Computed values

1. GaBAs2 (space group #160), -0.5% biaxial strain in the (10-10) plane: r2SCAN c 18.31 Å, volumetric mass density 5.311 g/cm^3, average nearest-neighbour interatomic distance 2.172 Å, shortest center-to-vertex distance in the B coordination polyhedron 2.063 Å, largest B–ligand distance in the first coordination shell 2.235 Å, strain perpendicular to the (10-10) plane 0.240 %